{"compound": "monoclinic ZrO2", "space_group": "P21/c", "system": "Y on Zr's site, charge 0, spin 1/2, about C1 symmetry, nucleus: Y with 7 O at 2.17 to 2.37 Å, part of the defect, 2.37 Å from the atom with the most spin", "method": "r2SCAN on HSE06 geometries", "remark": "a lower, rearranged state exists; the isotropic part lacks core polarization", "isotropic part of the ⁸⁹Y hyperfine tensor [MHz]": 3.35, "Y-89 axial HFCC b (A∥ = a_iso + 2b) [MHz]": 0.11}
{"compound": "interstitial carbon close to the interface of nitridated SiO₂ on the polar faces of 4H-SiC", "system": "0.6 Å into the amorphous SiO2 from interface 2, the C face, (000-1), of 4H-SiC against nitrided SiO2, bonded to 1 C + 1 O at charge +2, bonded to 1 C + 1 O + 1 Si at charge -2", "method": "r2SCAN", "remark": "one site in one model; one charge is only metastable; includes a wider rearrangement of the stack; the defect moves or rebonds away from this site; the same calculation in HSE06 missed its lab check", "0/-1 CTL referenced to the 4H-SiC VBM [eV]": 2.68, "-1/-2 CTL referenced to the 4H-SiC VBM [eV]": 3.64}
{"compound": "a-InGaZnO (In:Ga:Zn = 2:3:1)", "system": "Ga atom (neighbours O at 1.86, 1.86 and 1.88 Å; nearest metal Ga at 2.82 Å; 1.63 Å from the defect) with the most spin in its sphere at an O vacancy with one H 2.3 Å away (charge 0; as H on metal; the missing O was bonded to 2 Ga and 1 Zn; the metals nearest to the vacant site are Ga at 1.6 Å, Zn at 2.6 Å, Ga at 2.9 Å, Zn at 3.4 Å and Ga at 3.4 Å)", "method": "r2SCAN", "remark": "a learned potential made the glass; this form is never the stable one in HSE06", "s-projected atomic spin population (PAW sphere) [electrons]": 0.173, "spin-up minus spin-down p occupancy of the atom's PAW sphere [electrons]": 0.135, "n_d↑ − n_d↓ in the atom's PAW sphere [electrons]": -0.001}
{"compound": "α-Al₂O₃", "space_group": "R-3c", "system": "Zr_Al, charge-neutral, 1 unpaired spin", "method": "HSE06", "nearest-neighbor Zr–O distance [Å]": 1.98, "k_stretch(Zr–O) for the nearest O [eV/Å²]": 16.2, "d(Zr–O) for the 2nd closest O atom [Å]": 2.06, "k_stretch(Zr–O) for the 2nd closest O atom to Zr [eV/Å²]": 14.3, "Zr–O distance (3rd nearest O atom) [Å]": 2.08, "Zr–O stretching force constant for the 3rd nearest O atom [eV/Å²]": 13.0}
{"compound": "MoP", "space_group": "P-6m2", "system": "Fᵢ, HF and H₂ partial pressures of 1 bar each, compound formation neglected", "method": "r2SCAN", "remark": "not checked against measurements", "log₁₀ solubility of F (F/host atomic ratio) at 100 °C": -50.7, "log₁₀ solubility of F (F/host atomic ratio) at 400 °C": -30.4, "log₁₀ solubility of F (F/host atomic ratio) at 800 °C": -21.0}
{"compound": "dissociation of adsorbed SiCl₄ into adsorbed SiCl₃ and Cl on I-covered, Si-terminated tetragonal MoSi₂(112) (5.6 I nm⁻²)", "system": "A = 1.24 nm²", "method": "harmonic transition-state theory on RPBE//rev-vdW-DF2", "remark": "the barrier may be too high, as the path starts above the reactants' lowest state; the surface itself rearranges; the layer rearranges into a higher form than its reference, and a lower one may exist; the search may have missed a lower arrangement of the layer; may be too fast, as any rise to the separated fragments isn't counted", "log10 of the reactive sticking probability at 300 °C, assuming no blocking by the layer": -38.4}
{"compound": "(Zn, Ti)-codoped w-AlN with Zn on 16.7% and Ti on 16.7% of cation sites", "system": "uniform switching path through layered-hexagonal, (0001) film, ε_biax = -2%, one quasirandom Al₃₂Zn₈Ti₈N₄₈ cell", "method": "PBEsol", "remark": "the same calculation in r2SCAN+rVV10 missed its lab check; real films switch at far lower fields", "intrinsic E_c from the steepest slope of the path (forward) [MV/cm]": 35.4, "E_c (intrinsic, max. path slope, backward) [MV/cm]": 34.2}
{"compound": "the aqueous cleavage of the Zr-O bond of Zr(OH)3-OZr(OH)3 (a cluster model of ZrO2) by H3PO4", "system": "2 further explicit waters, etchant at 1 mol/L, a path on which the metal first binds the new group", "method": "ωB97M-V/SMD//B3LYP-D4", "remark": "this method missed its lab check; includes the metal's uptake of water; the metal may hold too few waters; forms with a further bridge, which can be much lower, were left out", "relative electronic energy of the third intermediate, uncleaved bond and a newly bound group other than H2O on the metal, referenced to the infinitely separated reactants [kJ/mol]": -214.2, "TS4 electronic energy relative to infinitely separated reactants (Zr-O bond scission) [kJ/mol]": -163.7, "electronic energy of the product complex relative to the isolated reactants [kJ/mol]": -164.6}
{"compound": "H-saturated diamond(111)", "system": "reaction NH2(g) + H* → NH3(g) (abstraction by a radical) at a surface C atom, surface supercell of 0.88 nm²", "method": "r2SCAN+rVV10", "remark": "this method missed its lab check on barriers", "transition-state energy relative to the adsorbed state [eV]": 0.11, "relative energy of the transition state (zero = separated reactants) [eV]": -0.07, "ΔE‡_rev (adsorbed products) [eV]": 0.58, "overall kinetic barrier for reaction and desorption (largest cumulative climb between any state and a later one) [eV]": 0.24}
{"compound": "gas-phase ligand exchange NbH3Cp2 + AlCl3 → NbH3CpCl + AlCpCl2", "method": "ωB97M-V//ωB97X-D3(BJ)", "remark": "not checked against measurements", "enthalpy of the singlet transition state for step 2 of 2 relative to the separated reactants at 298 K [kJ/mol]": 52.6}
{"compound": "monoclinic Ga₂O₃", "system": "C_O-Ca_Ga complex, charge 0, spin 1/2, on the O site with 3 Ga at a mean 1.91 Å and the Ga site with 6 O at a mean 2.00 Å, about C1 symmetry, nucleus: Ga with 5 O at 1.99 to 2.08 Å and 1 C at 2.06 Å, 2.06 Å from the atom with the most spin", "method": "PBEsol on HSE06 geometries", "C_Q(⁶⁹Ga) [MHz]": -25.1, "Voronoi spin population of the atom [electrons]": 0.009}
{"compound": "BN", "space_group": "F-43m", "system": "Wᵢ, defect conc. 1E20/cm³, charge 0", "method": "r2SCAN + T-matrix and Boltzmann transport", "remark": "this method missed its lab check", "average phonon-defect scattering rate at 3 THz [ns⁻¹]": 14, "average phonon-defect scattering rate at 4 THz [ns⁻¹]": 110, "average phonon-defect scattering rate at 6 THz [ns⁻¹]": 810, "average phonon-defect scattering rate at 8 THz [ns⁻¹]": 440, "average phonon-defect scattering rate at 12 THz [ns⁻¹]": 330, "average phonon-defect scattering rate at 16 THz [ns⁻¹]": 280}